First-principles data

Task: estimate the DFT (r2SCAN) result for a Zn atom (bonded to 4 O; to 5 O without the defect; 3.68 Å from the defect) at an O vacancy (charge +2; the missing O was bonded to 3 In and 1 Zn; nearest metals In at 2.2 Å, In at 2.4 Å, Zn at 2.5 Å, In at 2.5 Å and Zn at 3.1 Å) in InGaZnO4 in the amorphous phase (remark: such values missed their lab check; a learned potential made the glass).
Answer: electric quadrupole interaction constant C_Q(⁶⁷Zn) 38.6 MHz and quadrupole asymmetry parameter η 0.48